Simulation summary

At the DFT-PBE level, Ga3Li [Pm-3m] (remark: doubtful) shows a D(E) averaged from about 0.2 eV below to about 0.2 eV above EF of 0.400 states/eV per atom and an avg. Fermi velocity vF of 10.79 10⁵ m/s.